First-principles data

When AuAsS [Pca2$_{1}$] (300 K) is calculated with r2SCAN+rVV10, the median heat-carrier speed in the least thermally conductive direction is 0.97 km/s and the median τ of heat-carrying phonons along the direction of lowest κ is 76 ps.
When HfTe$_{5}$ [Cm] is calculated with r2SCAN+rVV10 and r2SCAN (remark: signs depend on the cell's orientation), the piezoelectric coefficient e31 is 0.39 C m⁻², the piezoelectric coefficient e32 is 0.07 C m⁻², the piezoelectric coefficient e33 is 0.16 C m⁻² and the piezoelectric coefficient e35 is -0.06 C m⁻².